Calculated properties

We ran r2SCAN on W₃PtS₂Se₆ in #156 (shear strain of +4.5% between the [11̄00] and [0001] directions) and found that its density of states within about 0.4 eV of the Fermi energy is 0.216 states/eV per atom.
When IrNi2Si6 in P-3m1 is calculated with SevenNet-0 (machine-learned potential), the ΔEf is -0.42 eV per atom.
When Pb₂TiSnO₆ in #123 (at 3 GPa) is calculated with PBE, the unit-cell parameter a is 4.035 angstrom, the unit-cell edge length c is 8.014 angstrom, the calculated density is 8.615 g/cc, the mean nearest-neighbour distance is 2.144 angstrom, the shortest bond length from Pb to its first coordination sphere is 2.787 angstrom and the longest Pb–neighbour distance in the first coordination sphere is 2.901 angstrom.
When ordered Al₀.₂₅Ga₀.₇₅Bi in #215 is calculated with r2SCAN (remark: doubtful), the density of states within about 0.2 eV of the Fermi energy is 0.028 states/eV per atom.